PbO (lead oxide), 2D sheet, +1% biaxial strain in its plane | LDA | electron affinity: 2.41 eV
CaMg2Br6 (calcium magnesium bromide), 2D sheet | HSE06 | electron affinity: 2.27 eV
AgP2BiSe6, 2D sheet, +1.5% biaxial strain in its plane | PBE | electron affinity: 4.29 eV
WMoSe4 (tungsten molybdenum selenide), 2D sheet, +2.25% uniaxial strain in its plane, at right angles to a shortest lattice vector | HSEsol | electron affinity: 3.85 eV
In2SeS, sheet | PBE (remark: doubtful) | electron affinity: 4.71 eV
Mg2SiSe6S, sheet | revPBE (remark: doubtful) | electron affinity: 4.51 eV
Pt2Hf2Se3S5, 2D sheet | AM05 | electron affinity: 4.70 eV
MoTe2 (molybdenum telluride), 2D sheet | PBE | electron affinity: 3.88 eV
SnSSe, sheet, -0.8% biaxial strain in its plane | r2SCAN+rVV10 (remark: doubtful) | electron affinity: 5.29 eV
WMoS4 (tungsten molybdenum sulfide), 2D sheet, on the lattice of WMoSe4 | PBEsol | electron affinity: 4.79 eV
PbSnO2, sheet, +4% biaxial strain in its plane | WC (remark: doubtful) | electron affinity: 3.29 eV
BiSb5Te9, sheet, +2% uniaxial strain in its plane, at right angles to a shortest lattice vector, other dimensions held | HSE06@PBE | electron affinity: 4.38 eV